Computed values

ordered In$_{0.5}$Al$_{0.5}$N (P3m1), (11$\bar{2}$0) slab, 8.3 Å slab by PBEsol → ionization potential 5.36 eV
HfSSe (P3m1), freestanding sheet, 5 layers thick by r2SCAN (remark: doubtful) → ionization potential 6.05 eV